| Compound | Space group | Functional | Computed band gap [eV] | expt. |
|---|---|---|---|---|
| Li3MnSiO4(O2) | P2_1/m | HSE | 2.29 | - |
| lead fluoride PbF3 | Fm-3m | HSE | 0.00 | - |
| MgGa2GeO6 | P-1 | r²SCAN | 3.08 | - |
| Mn-Ir-Ga compound Mn6IrGa | Fm-3m | r²SCAN | 0.00 | - |
| ilmenite NaSbO3 | R-3 | r²SCAN | 3.61 | band gap 3.6 eV (ilmenite) |
| lanthanum manganese nitride La5Mn3N8 | P4/mmm | r²SCAN | 0.00 | - |
| NaFeOF2 | P63/mmc | r2SCAN+U | 2.89 | - |
| CdC2Br2 | P-3m1 | vdW-DF-cx | 0.00 | - |
| Ti-W-Fe compound TiW2Fe | Fm-3m | r²SCAN | 0.00 | - |
| Zn3MoO6 | P2 | r²SCAN | 1.34 | - |
| YFeAsO6 | P312 | r2SCAN+U+rVV10 | 1.90 | - |
| CoPSe | P2_13 | r²SCAN | 1.11 | - |
| KSrMnRuO6 | F-43m | HSE | 0.87 | - |
| mercury cadmium selenide Hg2Cd3Se5 | R-3m | r2SCAN+rVV10 | 0.00 | - |
| iron fluoride Fe9F31 | P1 | HSE | 5.15 | - |
| MnFeO3 | Cc | r2SCANh | 1.92 | - |
| Gd2Si2O7 | P2_1/c | HSE | 6.43 | - |
| Ni6Co2Mn6MoO24 | P-3 | HSE | 2.42 | - |